Computed values

compound	system	functional	remark	result
SiH4 adsorbed on GaN(10-10), with one F on each top Ga and one H on each top N	coverage 1.01 per nm², intact	ωB97M-V//r2SCAN+rVV10	not checked against measurements	electronic adsorption energy ΔE_ads, exothermic negative -0.35 eV
dangling-bond center on nitrogen bonded to two silicon atoms in the interfacial region of SiO₂ on Si₃N₄	in the amorphous Si₃N₄, 4.4 Å away from interface 1	TASK	one site in one model; shallow levels aren't counted	stable charge state at the VBM of amorphous Si₃N₄ 0.00 e; stable charge state at the CBM of amorphous Si₃N₄ -1 e
OH/H-terminated Si(100)-(2×1), one of each per dimer, with all OH groups on the same side of the dimer row	reaction O-H* + O-Si(SiCl3)Cl2* → (O)2Si(SiCl3)Cl* + HCl (later ligand exchange; following O-H* + Si2Cl6 → O-Si(SiCl3)Cl2* + HCl; the grafted Si is bonded to one O of the surface; SiCl3 = trichlorosilyl), lateral cell area of 1.18 nm²	r2SCAN+rVV10	-	zero-point correction to the activation barrier -0.02 eV
a-In–Ga–Zn–O with cation ratio In:Ga:Zn = 1:3:2	Ga atom (bonded to 4 O at 1.83 to 1.90 Å) (the higher in coupling of 2 such), non-defective cell, melt-quench realization 1	r2SCAN with semicore states	such values missed their lab check; a learned potential made the glass	⁷¹Ga NMR quadrupolar coupling parameter C_Q 15.7 MHz
the gas-phase dissociative ionization e⁻ + BBr3 → BBr2 + Br⁺ + 2 e⁻	-	r2SCAN-D4//ωB97X-D3(BJ)	not checked against measurements	thermodynamic threshold (T = 0 K) 15.93 eV
AlMe3 adsorbed on β-Si3N4(0001) with 6.0 F and 6.0 NH per nm²	molecular adsorption, coverage 0.67 nm⁻²	CCSD(T)-corrected RPA+rSE//r2SCAN+rVV10	not checked against measurements; counts from the monomer, though the vapour can be largely dimers; at best metastable, as a reacted form is lower in r2SCAN+rVV10	electronic adsorption energy ΔE_ads, exothermic negative -0.64 eV
gas-phase reaction AlHMe2 + NH3 → AlHMe(NH2) + CH4	-	PBE0-D3(BJ)	-	size of the imaginary frequency along the reaction coordinate at the transition state 1434 cm-1; r‡(N···H), breaking 1.338 angstrom; r‡(Al···C), breaking 2.172 angstrom; forming C-H bond length in the transition state 1.424 angstrom; forming Al-N bond length in the transition state 1.915 angstrom
uncovered (0001) face of ruthenium	Si atom (in SiH; bonded to H, and to 3 Ru of the surface) of reacted SiH3 (split into SiH (on Ru) and 2 × H (on Ru)), adsorption density 0.99 nm⁻²	r2SCAN on r2SCAN+rVV10 geometries	other products may be lower	net Bader charge of the silicon atom in the ground state 1.24 e; net Bader charge of the core-ionized silicon atom, core-hole charge included 0.18 e; Bader electrons gained by the adsorbate upon core-hole creation (overestimates the charge transfer) 1.72